crystal	system	functional	remark	result
rutile TiO₂ with 2 Ti replaced by Ga and 1 oxygen vacancy in a supercell of 8 formula units	film orientation: (110), in-plane lattice: clamped to IrO₂, space group: P1, configuration: lowest in energy found	r2SCAN+rVV10	not checked against measurements; for one orientation of the dopants	ECoN(Ti) 5.4; maximum Ti displacement from the ideal position 0.35 Å; maximum O displacement from the ideal position 0.28 Å
the reaction AlH3(N(CH3)3)(g) + 1/2 [RhCl3]2(g) → Rh(s) + AlCl3(g) + N(CH3)3(g) + 3/2 H2(g)	-	optB88-vdW//rev-vdW-DF2	this method missed its lab check, putting depositions too far uphill	electronic energy of reaction -4.55 eV; ΔrG at 200 °C, pi = 1 bar for every gas -5.75 eV; ΔrG at 300 °C, pi = 1 bar for every gas -5.97 eV; ΔrG at 400 °C, pi = 1 bar for every gas -6.20 eV
amorphous In-Ga-Zn oxide (In:Ga:Zn = 2:1:1)	Zn atom (bonded to 3 O; to 4 O without the defect; 1.54 Å from the defect) at an O vacancy (charge 0; the missing O was bonded to 2 Ga and 1 Zn; nearest metals Zn at 1.5 Å, Ga at 1.6 Å, Ga at 2.3 Å, Ga at 2.5 Å and Ga at 3.4 Å)	LAK on r2SCAN geometries	such values missed their lab check; a learned potential made the glass	⁶⁷Zn quadrupole coupling C_Q (eQV_zz/h) -8.2 MHz
non-crystalline In–Ga–Zn oxide with [In]:[Ga]:[Zn] = 1:3:6	O atom (bonded to 1 In, 1 Ga and 2 Zn; to 1 Ga and 2 Zn without the defect; 3.04 Å from the defect) at an O vacancy (charge 0; the missing O was bonded to 1 In and 2 Zn; nearest metals Zn at 1.6 Å, Zn at 1.7 Å, In at 1.9 Å, Zn at 3.0 Å and Zn at 3.0 Å)	r2SCAN	not checked against measurements; a learned potential made the glass; with the core hole its sign may differ	initial-state O 1s core-level shift (CLS) from the mean O binding energy in the defect-free film 0.23 eV; initial-state chemical shift of the O 1s XPS binding energy from the same atom's defect-free value 0.08 eV